DFT results

A Ga atom (neighbours O at 1.87, 1.87, 1.92, 2.02 and 2.21 Å; nearest metal Zn at 2.91 Å; 2.2 Å from the defect) at interstitial H (charge 0; as H on metal; nearest metals Zn at 1.9 Å, In at 2.2 Å, Ga at 2.2 Å, Ga at 3.1 Å and Ga at 3.3 Å) in amorphous In-Ga-Zn oxide (In:Ga:Zn = 1:3:2) was studied in HSE06 on r2SCAN geometries (remark: a learned potential made the glass; the structure isn't a minimum in HSE06; this form is never the stable one in HSE06), where its s-orbital spin population in the atom's PAW sphere equals -0.007 electrons, its p-orbital spin population in the atom's PAW sphere equals -0.008 electrons and its d contribution to the atomic spin moment inside the PAW sphere equals 0.002 electrons.
Within HSE06 on r2SCAN geometries, an H atom (neighbours Zn at 1.76 Å (which has 4 O); nearest O at 2.39 and 2.56 Å) with the most spin in its sphere at interstitial H (charge 0; as H on metal; nearest metals Zn at 1.8 Å, Ga at 3.1 Å, Zn at 3.2 Å, In at 3.2 Å and In at 3.3 Å) in amorphous InGaZnO<sub>4</sub> with a low mass density of 5.24 g cm⁻³ (remark: a learned potential made the glass; this form is never the stable one in HSE06) is found to have a s-orbital spin population in the atom's PAW sphere of 0.294 electrons.
Within LAK on r2SCAN geometries, an O atom (neighbours Zn at 1.97 Å (which has 4 O), In at 2.15 Å (5 O), In at 2.22 Å (6 O), In at 2.28 Å (5 O); 5.39 Å from the defect) at an O vacancy holding one H (charge 0; as H on metal; the missing O was bonded to 2 In and 2 Zn; nearest metals In at 2.0 Å, Zn at 2.1 Å, In at 2.2 Å, Zn at 2.3 Å and Zn at 3.0 Å) in a-In-Zn-O (cation ratio In:Zn = 1:1) (remark: a learned potential made the glass; it may ionize in a larger cell; this form is never the stable one in HSE06) is found to have a s-orbital spin population in the atom's PAW sphere of 0.006 electrons and a p-orbital spin population in the atom's PAW sphere of 0.063 electrons.
An In atom (neighbours O at 2.09, 2.11 and 2.27 Å; nearest metal In at 3.20 Å; 2.19 Å from the defect) with the most spin in its sphere at an O vacancy (charge +1; the missing O was bonded to 3 In and 1 Zn; nearest metals In at 2.2 Å, In at 2.2 Å, Zn at 2.7 Å, In at 2.8 Å and Zn at 3.7 Å) in amorphous In-Ga-Zn-O (In:Ga:Zn = 10:1:1) was studied in LAK on r2SCAN geometries (remark: a learned potential made the glass; this form is never the stable one in HSE06), where its s-orbital spin population in the atom's PAW sphere equals 0.158 electrons, its p-orbital spin population in the atom's PAW sphere equals 0.096 electrons and its d contribution to the atomic spin moment inside the PAW sphere equals -0.004 electrons.
Within HSE06 on r2SCAN geometries, a Ga atom (neighbours O at 1.86, 1.89 and 1.91 Å; nearest metal Ga at 3.13 Å; 1.99 Å from the defect) with the most spin in its sphere at an O vacancy (charge +1; the missing O was bonded to 3 Ga; nearest metals Ga at 2.0 Å, Ga at 2.0 Å, Ga at 2.4 Å, In at 3.4 Å and Ga at 3.7 Å) in a-In-Ga-O (cation ratio In:Ga = 1:1) (remark: a learned potential made the glass; it may ionize in a larger cell; this form is never the stable one in HSE06) is found to have a s-orbital spin population in the atom's PAW sphere of 0.186 electrons, a p-orbital spin population in the atom's PAW sphere of 0.120 electrons and a d contribution to the atomic spin moment inside the PAW sphere of 0.003 electrons.
An In atom (neighbours O at 2.12, 2.15, 2.16, 2.17 and 2.19 Å; nearest metal Zn at 3.05 Å; 4.79 Å from the defect) at an O vacancy (charge +1; the missing O was bonded to 2 In and 1 Zn; nearest metals Zn at 2.0 Å, In at 2.0 Å, In at 2.0 Å, In at 3.6 Å and Zn at 3.6 Å) in a-In-Zn-O (cation ratio In:Zn = 2:1) was studied in LAK on r2SCAN geometries (remark: a learned potential made the glass; the structure isn't a minimum in HSE06; it may ionize in a larger cell; this form is never the stable one in HSE06), where its s-orbital spin population in the atom's PAW sphere equals 0.002 electrons, its p-orbital spin population in the atom's PAW sphere equals 0.000 electrons and its d contribution to the atomic spin moment inside the PAW sphere equals 0.000 electrons.
Within HSE06 on r2SCAN geometries, an O atom (neighbours Zn at 1.94 Å (which has 5 O), Zn at 1.99 Å (4 O), Ga at 2.11 Å (6 O), In at 2.15 Å (5 O); 2.35 Å from the defect) with the most spin in its sphere at interstitial H (charge 0; as H on metal; nearest metals Zn at 1.7 Å, Zn at 1.7 Å, Ga at 2.7 Å, Zn at 3.1 Å and In at 3.2 Å) in amorphous In-Ga-Zn-O (In:Ga:Zn = 1:1:2) (remark: a learned potential made the glass; the structure isn't a minimum in HSE06; this form is never the stable one in HSE06) is found to have a s-orbital spin population in the atom's PAW sphere of 0.007 electrons and a p-orbital spin population in the atom's PAW sphere of 0.186 electrons.
Within DFT-r2SCAN, an O atom (neighbours Ga at 1.85 Å (which has 3 O), Zn at 2.02 Å (4 O), In at 2.18 Å (6 O); 3.07 Å from the defect) at an O vacancy (charge +1; the missing O was bonded to 1 In, 1 Ga and 2 Zn; nearest metals Ga at 1.9 Å, Zn at 2.0 Å, Zn at 2.3 Å, In at 2.8 Å and Ga at 3.5 Å) in amorphous In-Ga-Zn-O (In:Ga:Zn = 1:3:6) (remark: a learned potential made the glass; this form is never the stable one in HSE06) is found to have a s-orbital spin population in the atom's PAW sphere of 0.005 electrons and a p-orbital spin population in the atom's PAW sphere of 0.085 electrons.
Within DFT-r2SCAN, a Ga atom (neighbours O at 1.84, 1.85, 1.86 and 1.88 Å; nearest metal Ga at 3.10 Å; 4.0 Å from the defect) at an O vacancy (charge +1; the missing O was bonded to 3 Ga; nearest metals Ga at 1.7 Å, Ga at 1.9 Å, Ga at 2.0 Å, Ga at 3.1 Å and Ga at 3.4 Å) in a-Ga<sub>2</sub>O<sub>3</sub> (remark: a learned potential made the glass; this form is never the stable one in HSE06) is found to have a s-orbital spin population in the atom's PAW sphere of 0.006 electrons, a p-orbital spin population in the atom's PAW sphere of 0.005 electrons and a d contribution to the atomic spin moment inside the PAW sphere of 0.000 electrons.
Within DFT-r2SCAN, an In atom (neighbours O at 2.05, 2.13, 2.17, 2.17 and 2.33 Å; nearest metal Ga at 2.99 Å; 4.63 Å from the defect) at an O vacancy holding one H (charge 0; as H on metal; the missing O was bonded to 3 In and 1 Ga; nearest metals Ga at 1.8 Å, In at 2.4 Å, In at 2.5 Å, In at 2.6 Å and Ga at 3.4 Å) in amorphous In-Ga-Zn oxide (In:Ga:Zn = 2:1:2) (remark: a learned potential made the glass; it may ionize in a larger cell; this form is never the stable one in HSE06) is found to have a s-orbital spin population in the atom's PAW sphere of 0.006 electrons, a p-orbital spin population in the atom's PAW sphere of 0.000 electrons and a d contribution to the atomic spin moment inside the PAW sphere of 0.000 electrons.
Within HSE06 on r2SCAN geometries, an O atom (neighbours Ga at 1.84 Å (which has 3 O), In at 2.13 Å (5 O), In at 2.41 Å (6 O); 3.22 Å from the defect) at an O vacancy (charge +1; the missing O was bonded to 2 In, 1 Ga and 1 Zn; nearest metals Ga at 1.9 Å, In at 2.4 Å, In at 2.5 Å, Zn at 2.5 Å and In at 3.6 Å) in amorphous In-Ga-Zn-O (In:Ga:Zn = 3:1:1) (remark: a learned potential made the glass; it may ionize in a larger cell; this form is never the stable one in HSE06) is found to have a s-orbital spin population in the atom's PAW sphere of 0.007 electrons and a p-orbital spin population in the atom's PAW sphere of 0.022 electrons.
An In atom (neighbours O at 2.09, 2.13, 2.15, 2.20 and 2.28 Å; nearest metal Zn at 3.10 Å; 7.05 Å from the defect) at an O vacancy holding one H (charge 0; as H on metal; the missing O was bonded to 1 In and 3 Ga; nearest metals Ga at 1.8 Å, Ga at 2.0 Å, Ga at 2.4 Å, In at 2.5 Å and Ga at 3.3 Å) in amorphous In-Ga-Zn-O (In:Ga:Zn = 1:4:1) was studied in LAK on r2SCAN geometries (remark: a learned potential made the glass; this form is never the stable one in HSE06), where its s-orbital spin population in the atom's PAW sphere equals 0.005 electrons, its p-orbital spin population in the atom's PAW sphere equals 0.003 electrons and its d contribution to the atomic spin moment inside the PAW sphere equals 0.000 electrons.
An O atom (neighbours Zn at 1.87 Å (which has 3 O), In at 2.15 Å (5 O), In at 2.20 Å (6 O); 2.97 Å from the defect) at an O vacancy holding one H (charge 0; as H on metal; the missing O was bonded to 2 Ga and 1 Zn; nearest metals Zn at 2.1 Å, In at 2.1 Å, In at 2.5 Å, Ga at 3.2 Å and Ga at 3.6 Å) in amorphous In-Ga-Zn-O (In:Ga:Zn = 2:3:1) was studied in LAK on r2SCAN geometries (remark: a learned potential made the glass; this form is never the stable one in HSE06), where its s-orbital spin population in the atom's PAW sphere equals 0.011 electrons and its p-orbital spin population in the atom's PAW sphere equals 0.099 electrons.
A Ga atom (neighbours O at 1.82, 1.88, 1.88 and 1.88 Å; nearest metal Ga at 3.02 Å; 4.72 Å from the defect) at an O vacancy holding one H (charge 0; as H on metal; the missing O was bonded to 1 In and 2 Ga; nearest metals Ga at 1.9 Å, In at 2.1 Å, Ga at 2.1 Å, Ga at 3.1 Å and Ga at 3.6 Å) in a-In-Ga-O (cation ratio In:Ga = 1:5) was studied in HSE06 on r2SCAN geometries (remark: a learned potential made the glass; this form is never the stable one in HSE06), where its s-orbital spin population in the atom's PAW sphere equals 0.006 electrons, its p-orbital spin population in the atom's PAW sphere equals 0.006 electrons and its d contribution to the atomic spin moment inside the PAW sphere equals 0.002 electrons.
Within HSE06 on r2SCAN geometries, a Ga atom (neighbours O at 1.81, 1.84 and 1.89 Å; nearest metal In at 2.95 Å; 1.78 Å from the defect) with the most spin in its sphere at an O vacancy (charge +1; the missing O was bonded to 3 In and 1 Ga; nearest metals Ga at 1.8 Å, In at 2.3 Å, In at 2.4 Å, In at 3.2 Å and In at 3.7 Å) in amorphous In-Ga oxide (In:Ga = 3:1) (remark: a learned potential made the glass; it may ionize in a larger cell; this form is never the stable one in HSE06) is found to have a s-orbital spin population in the atom's PAW sphere of 0.077 electrons, a p-orbital spin population in the atom's PAW sphere of 0.079 electrons and a d contribution to the atomic spin moment inside the PAW sphere of 0.011 electrons.
A Zn atom (neighbours O at 1.94, 1.95, 2.05 and 2.27 Å; H at 1.67 Å; nearest metal In at 2.99 Å; 1.67 Å from the defect) at an O vacancy holding two H (charge +1; as two H on metals; the missing O was bonded to 1 In, 1 Ga and 2 Zn; nearest metals In at 1.8 Å, Zn at 2.2 Å, Zn at 2.2 Å, Ga at 2.3 Å and Zn at 3.5 Å) in amorphous In-Ga-Zn-O (In:Ga:Zn = 2:1:1) was studied in LAK on r2SCAN geometries (remark: a learned potential made the glass; the structure isn't a minimum in HSE06; this form is never the stable one in HSE06), where its s-orbital spin population in the atom's PAW sphere equals -0.013 electrons, its p-orbital spin population in the atom's PAW sphere equals 0.008 electrons and its d contribution to the atomic spin moment inside the PAW sphere equals 0.080 electrons.
Within DFT-r2SCAN, a Zn atom (neighbours O at 1.87, 1.93 and 1.96 Å; nearest metal Zn at 2.85 Å; 2.19 Å from the defect) at an O vacancy (charge +1; the missing O was bonded to 1 In, 1 Ga and 2 Zn; nearest metals Ga at 1.9 Å, Zn at 2.2 Å, Zn at 2.2 Å, In at 2.9 Å and Ga at 3.2 Å) in amorphous In-Ga-Zn-O (In:Ga:Zn = 4:2:3) (remark: a learned potential made the glass; this form is never the stable one in HSE06) is found to have a s-orbital spin population in the atom's PAW sphere of 0.003 electrons, a p-orbital spin population in the atom's PAW sphere of 0.015 electrons and a d contribution to the atomic spin moment inside the PAW sphere of 0.016 electrons.
A Zn atom (neighbours O at 1.91, 1.95 and 2.00 Å; nearest metal Zn at 2.77 Å; 1.84 Å from the defect) at an O vacancy (charge +1; the missing O was bonded to 4 Zn; nearest metals Zn at 1.8 Å, Zn at 2.0 Å, Zn at 2.1 Å, Ga at 2.9 Å and Zn at 3.0 Å) in a-Ga-Zn-O (cation ratio Ga:Zn = 1:2) was studied in LAK on r2SCAN geometries (remark: a learned potential made the glass; this form is never the stable one in HSE06), where its s-orbital spin population in the atom's PAW sphere equals 0.030 electrons, its p-orbital spin population in the atom's PAW sphere equals 0.042 electrons and its d contribution to the atomic spin moment inside the PAW sphere equals 0.010 electrons.
An In atom (neighbours O at 2.08, 2.14, 2.16, 2.16 and 2.25 Å; nearest metal Zn at 3.07 Å; 4.17 Å from the defect) at an O vacancy holding one H (charge 0; as H on metal; the missing O was bonded to 1 In, 1 Ga and 1 Zn; nearest metals Zn at 1.9 Å, Ga at 1.9 Å, In at 2.2 Å, Ga at 3.3 Å and Ga at 3.8 Å) in amorphous In-Ga-Zn-O (In:Ga:Zn = 3:2:1) was studied in DFT-r2SCAN (remark: a learned potential made the glass; this form is never the stable one in HSE06), where its s-orbital spin population in the atom's PAW sphere equals 0.004 electrons, its p-orbital spin population in the atom's PAW sphere equals 0.002 electrons and its d contribution to the atomic spin moment inside the PAW sphere equals 0.001 electrons.
Within DFT-r2SCAN, an H atom (neighbours Zn at 1.89 Å (which has 5 O), Zn at 2.18 Å (4 O); nearest O at 2.19 and 2.48 Å) with the most spin in its sphere at interstitial H (charge 0; as H on metal; nearest metals Zn at 1.9 Å, Zn at 2.2 Å, Zn at 2.7 Å, Zn at 2.7 Å and Zn at 2.9 Å) in a-In-Zn-O (cation ratio In:Zn = 1:3) (remark: a learned potential made the glass; this form is never the stable one in HSE06) is found to have a s-orbital spin population in the atom's PAW sphere of 0.278 electrons.
An In atom (neighbours O at 2.13, 2.15, 2.15, 2.22, 2.24 and 2.26 Å; nearest metal Zn at 2.97 Å; 4.42 Å from the defect) at interstitial H (charge 0; as H on metal; nearest metals Zn at 1.7 Å, In at 2.3 Å, In at 2.5 Å, In at 3.1 Å and Zn at 3.2 Å) in amorphous In-Ga-Zn oxide (In:Ga:Zn = 5:1:6) was studied in HSE06 on r2SCAN geometries (remark: a learned potential made the glass; the structure isn't a minimum in HSE06; this form is never the stable one in HSE06), where its s-orbital spin population in the atom's PAW sphere equals -0.001 electrons, its p-orbital spin population in the atom's PAW sphere equals 0.000 electrons and its d contribution to the atomic spin moment inside the PAW sphere equals 0.001 electrons.
Within DFT-r2SCAN, an O atom (neighbours Ga at 1.84 Å (which has 3 O), Zn at 1.96 Å (4 O), In at 2.23 Å (6 O); 3.27 Å from the defect) at an O vacancy (charge +1; the missing O was bonded to 2 In and 1 Ga; nearest metals Ga at 1.9 Å, In at 2.2 Å, In at 2.3 Å, Zn at 2.9 Å and In at 3.7 Å) in amorphous In-Ga-Zn oxide (In:Ga:Zn = 1:2:1) (remark: a learned potential made the glass; this form is never the stable one in HSE06) is found to have a s-orbital spin population in the atom's PAW sphere of 0.004 electrons and a p-orbital spin population in the atom's PAW sphere of 0.040 electrons.
Within HSE06 on r2SCAN geometries, an O atom (neighbours Zn at 1.96 Å (which has 3 O), Zn at 1.97 Å (4 O), In at 2.20 Å (4 O); 2.6 Å from the defect) at an O vacancy (charge +1; the missing O was bonded to 1 In and 2 Zn; nearest metals Zn at 1.6 Å, In at 2.0 Å, Zn at 2.5 Å, Zn at 3.3 Å and Zn at 3.4 Å) in amorphous In-Ga-Zn-O (In:Ga:Zn = 2:1:3) (remark: a learned potential made the glass; the structure isn't a minimum in HSE06; it may ionize in a larger cell; this form is never the stable one in HSE06) is found to have a s-orbital spin population in the atom's PAW sphere of 0.014 electrons and a p-orbital spin population in the atom's PAW sphere of 0.117 electrons.